crystal; system; method; remark; H–C bond length of the newly formed bond in the product [angstrom]; Ru–H bond length of the newly formed bond in the product [angstrom]
Cu2O(100) with 5.6 bridging OH per nm² (a model of copper's native oxide), carrying the product of Ru(cymene)(chd) → C16H21Ru* + H* (by C-H scission, and then H2O leaves to the gas, taking the surface's OH with it); reaction Ru(cymene)(C6H7)* + H2 → RuH(C6H7)(cymene·H)*, simulation cell cross-section 1.43 nm²; r2SCAN+rVV10; the precursor's own reaction is doubtful; 1.27; 1.64